We ran r²SCAN+rVV10 on a C atom (bonded to O and Co; one of 2 alike) of intact adsorbed CoCp(CO)2 on bare anatase TiO2(101) (coverage 0.86 per nm²) and found that its length of the C–O bond is 1.15 Å, its length of the C–Co bond is 1.73 Å and its vertical offset Δz from the highest non-H atom of the pre-adsorption surface is 2.6 Å.
When the reaction Ir(CH2CHCHCH2)(Cp)* → Ir(CH2CHCCH2)(Cp)* + H* on Ir(111) precovered with 1.9 (Cp) per nm² (1.61 nm² cell) is calculated with harmonic transition-state theory on optB88-vdW//rev-vdW-DF2 (remark: the same calculation in rev-vdW-DF2 missed its lab check on clean surfaces' barriers; the layer has a lower arrangement that the search missed; any barrier to entering the layer is left out; may be too fast, as any rise to the separated fragments isn't counted), the log10 of the reactive sticking coefficient at 300 °C, neglecting site blocking by the layer is 0.0.
We ran RPBE ΔSCF on r²SCAN+rVV10 geometries on a Cl atom (bonded to 4 Cu of the surface) of the adsorbed product of the step SiH2Cl2 → SiH2Cl* + Cl* on adsorbate-free Cu (100) facet (adsorbate coverage of 0.99 per nm²) (remark: its lab check passed, but had no case like this; the product may have lower forms) and found that its E_B(Cl 2p3/2) (E_F = 0, calibrated to one experimental line) is 198.75 eV.
When the second transition state in the aqueous cleavage of the Si-N bond of Si(CH2SiH3)(OH)2-NHSiH3 (a cluster model of SiCN) by HF with HCl (3 further explicit waters, etchant at 1 mol/L, its parts already together, associative path; at this point: Si-N breaks) is calculated with B3LYP-D4/C-PCM, the r(Si–N_leaving) is 2.542 Å and the imaginary frequency magnitude is 105 cm⁻¹.
When an O atom (neighbours Ga at 1.80 Å (which has 4 O), Zn at 1.89 Å (4 O), In at 2.19 Å (6 O); 3.69 Å from the defect) at interstitial H (charge -1; as H on metal; nearest metals Zn at 1.7 Å, In at 1.8 Å, Ga at 2.8 Å, Ga at 2.9 Å and Ga at 3.4 Å) in amorphous mixed oxide of indium, gallium and zinc in the atomic proportions 1:4:1 is calculated with r²SCAN (remark: not checked against measurements; a learned potential made the glass; usually not the lowest form at this charge; without the cell's charged background, about 0.2 eV higher per unit of positive charge; with the core hole its sign may differ), the initial-state O 1s core-level shift (CLS) from the mean O binding energy in the defect-free film is -0.60 eV and the O 1s BE shift (initial state only, same atom, defective minus pristine) is 0.50 eV.
When an O atom (bonded to 3 In and 1 Ga; 2.86 Å from the defect) at an O vacancy holding one H (charge -1; as H on metal; the missing O was bonded to 2 In and 2 Ga; nearest metals Ga at 1.9 Å, In at 2.1 Å, In at 2.2 Å, Ga at 2.3 Å and Ga at 3.6 Å) in amorphous oxide of In and Ga in the atomic ratio 1:1 is calculated with HSE06 on r²SCAN geometries (remark: such values missed their lab check; a learned potential made the glass; metals trap two of the electrons, and in HSE06 such forms are almost never as stable as charge +1; the sign means little, as η is near 1), the ¹⁷O quadrupole coupling constant (C_Q) is 1.67 MHz.
We ran r²SCAN on InN in P6₃mc (WZ, [101̄0] tension, other σ_ij = 0) and found that its σ_true at 15% tensile strain is 22.5 GPa, its σ_true at 16.2% tensile strain is 23.3 GPa, its σ_true at 16.9% tensile strain is 23.6 GPa and its σ_true at 17.2% tensile strain is 23.2 GPa.
We ran r²SCAN on Si(C)-Sc(Si) in 4H-SiC (lowest-energy configuration for each charge state) (remark: not checked against measurements) and found that its minimum principal component of the elastic dipole tensor, charge state +1, Fermi level at the valence band maximum (positive for expansion) is 12.0 eV, its intermediate principal value of the elastic dipole tensor (positive = expansive) for charge state +1, Fermi level at the VBM is 28.5 eV and its largest principal value of the elastic dipole tensor in charge state +1 with the Fermi level at the VBM (positive for lattice expansion) is 36.4 eV.
We ran RPBE on rescaled PBEsol geometries on adsorbed atomic I on the (0001) surface of Ru in P63/mmc (unreconstructed, with the B step (close-packed, with a triangular microfacet), on the vicinal (01-19) surface with terraces 10.5 Å wide on average, between A and B steps in turn, one I per 8.1 Å of step, with I at the step, in an fcc hollow, bonded to 2 Ru of the step's edge and 1 Ru of the terrace) (remark: not checked against measurements) and found that its energy relative to the most stable terrace site is -0.20 eV.
When a Ge dangling bond (backed by two Si and one Ge) with added OH near the interface of SiO2 on relaxed Si0.75Ge0.25(001) (0.9 Å into the Si0.75Ge0.25 from interface 1) is calculated with r²SCAN (remark: one site in one model; the site was built around H, so may be tight; a lower structure may be missing; not checked against measurements), the E_bind (>0 = bound) relative to free OH•, charge 0 before and after is 3.99 eV, the OH removal energy to a free OH radical with E_F at the Si₀.₇₅Ge₀.₂₅ valence-band maximum is 3.99 eV, the binding energy (positive if bound) relative to a free OH radical, Fermi level at mid-gap of Si₀.₇₅Ge₀.₂₅ is 3.91 eV and the OH removal energy to a free OH radical with E_F at the Si₀.₇₅Ge₀.₂₅ conduction-band minimum is 3.58 eV.
We ran r²SCAN on an O atom (bonded to 1 In, 1 Ga and 1 Zn; 3.29 Å from the defect) at an O vacancy holding one H (charge -1; as H on metal; the missing O was bonded to 1 In, 1 Ga and 1 Zn; nearest metals Ga at 1.6 Å, Zn at 1.7 Å, In at 2.5 Å, Zn at 3.2 Å and Ga at 3.2 Å) in amorphous mixed oxide of indium, gallium and zinc in the atomic proportions 1:2:1 (remark: not checked against measurements; a learned potential made the glass; metals trap two of the electrons, and in HSE06 such forms are almost never as stable as charge +1; without the cell's charged background, about 0.2 eV higher per unit of positive charge; with the core hole its sign may differ) and found that its initial-state O 1s core-level shift (CLS) from the mean O binding energy in the defect-free film is -0.23 eV and its O 1s BE shift (initial state only, same atom, defective minus pristine) is -0.20 eV.
When Si on Ga's site with added H near the interface of SiO2 on the polar faces of GaN (Ga-face GaN(0001)/SiO₂, interface no. 1, 3.3 Å on the GaN side) is calculated with TASK (remark: one site in one model; shallow levels aren't counted; its depth differs with its charge), the equilibrium charge state with E_F = E_VBM of GaN is 2 e and the thermodynamically stable charge state at E_F = E_CBM in GaN is 0.00 e.